First-principles data

Calculations on Li_{Sn} in ScSnSe₂I (I-4m2) (1 in 5) with DFT-PBE yield a calculated widest gap near the Fermi level of 1.093 eV and a calculated gap between filled and empty levels of 0.000 eV.
Calculations on the yttrium niobium oxide YNbO₄ (P2/c) with r2SCAN+D3(BJ) yield a calculated widest gap near the Fermi level of 3.863 eV and a calculated gap between filled and empty levels of 3.863 eV. Experiment gives YNbO4 (C2/c) a band gap of 4.1 eV.
With PBEsol+U, we obtain for Nb_{Ti} (6-fold site) in hafnium titanium oxide HfTiO₄ (Cm) (16.7% Nb) a calculated widest gap near the Fermi level of 2.982 eV and a calculated gap between filled and empty levels of 0.280 eV. Measurements on HfTiO4 (orthorhombic, Pbcn) find an optical gap of 3.42 eV (film, annealed, indirect allowed transition, XPS Hf:Ti 0.38:0.62, optical absorption).
With PBE0, we obtain for a neutral Al-on-Sc antisite in Sc2AlGaN4 (P4/mmm) (32-atom cell) a calculated widest gap near the Fermi level of 2.048 eV and a calculated gap between filled and empty levels of 2.048 eV.
Calculations on the indium gallium phosphide In₂GaP₃ (P3m1) with PBEsol+D3(BJ) yield a calculated widest gap near the Fermi level of 0.517 eV and a calculated gap between filled and empty levels of 0.517 eV.
With DFT-PBEsol, we obtain for a 2D form of ScSb₃Se₂Te₄ a calculated widest gap near the Fermi level of 0.763 eV and a calculated gap between filled and empty levels of 0.763 eV.
Calculations on Mg_{Zn}[0] in magnesium zinc oxide MgZnO₂ (P3m1) (36-atom cell) with HSE06@PBE yield a calculated widest gap near the Fermi level of 3.639 eV and a calculated gap between filled and empty levels of 3.639 eV. In experiments on Mg0.5Zn0.5O (alloy), the band gap is 4.5 eV (film).
With DFT-HSE06, we obtain for KNaH₂S₂ (Pm) a calculated widest gap near the Fermi level of 3.953 eV and a calculated gap between filled and empty levels of 3.953 eV.
Calculations on the barium tin zirconium oxide BaSnZr₂O₆ (Pmm2) with HSE06@PBE yield a calculated widest gap near the Fermi level of 4.155 eV and a calculated gap between filled and empty levels of 4.155 eV.
With WC, we obtain for the sodium lithium niobium oxide NaLiNb₂O₆ (R3) a calculated widest gap near the Fermi level of 3.102 eV and a calculated gap between filled and empty levels of 3.102 eV.
Calculations on the barium strontium titanium oxide Ba₂SrTi₃O₉ (Amm2) with DFT-PBEsol yield a calculated widest gap near the Fermi level of 1.990 eV and a calculated gap between filled and empty levels of 1.990 eV.
Calculations on AlNbO4 (Pbcn) with DFT-PBEsol yield a calculated widest gap near the Fermi level of 2.752 eV and a calculated gap between filled and empty levels of 2.752 eV.